1. AlSb(110) surface, 13.2 Å film: LAK (remark: doubtful: it includes the strain energy of another functional's geometry) surface energy 0.7 J/m²
2. tetragonal Ta<sub>2</sub>NbC<sub>3</sub> (I4/mmm, No. 139), neutral Nb-site vacancy, 30-atom cell, from the pure elements: DFT (PBEsol) formation energy 4.3 eV